Calculated properties

We ran r2SCAN meta-GGA on HfW3Ge2Si6 in Cm (remark: doubtful: it includes the strain energy of another functional's geometry) and found that its enthalpy of formation is -0.2 eV/atom.
We ran GGA-PBE on tetragonal ordered FeNi2Ge0.5Si0.5 in P4/mmm, tetragonal and found that its average DOS within approximately ±0.2 eV of the Fermi level is 1.084 states/eV per atom, its spin polarization P close to the Fermi level is -54.58 % and its maximum site-projected spin moment is 2.356 μ_B.
We ran GGA-PBEsol on tetragonal Co3Ru2Si10 (cobalt ruthenium silicide) in I4/mmm, tetragonal and found that its enthalpy of formation is -0.5 eV/atom.
When Eu2Ir3Ga9 in Cmcm is calculated with PBE+U, the average volume per atom is 18 A^3/atom.
When Sn2ZrTiO6 in Pmm2 is calculated with PBEsol+U, the calculated band-gap energy is 1.4 eV.
We ran GGA-PBE on tetragonal NaLaTi2O6 (sodium lanthanum titanium oxide) in P4/mmm, tetragonal (external pressure of 12 GPa) and found that its elastic modulus C33 is 391.8 GPa and its elastic modulus C44 is 84.50 GPa.
When monoclinic Au-Ag-Sn compound Au3Ag3Sn2 in Pm, monoclinic is calculated with TPSS, the N(EF) is 0.305 states/eV per atom.
When cubic Na3AgO (sodium silver oxide) in Pm-3m, cubic (-2.4% equibiaxial strain in (001), other strain components zero) is calculated with MACE-MPA-0 (machine-learned potential) (remark: without LO-TO splitting), the top zone-centre optical mode is 324 cm⁻¹.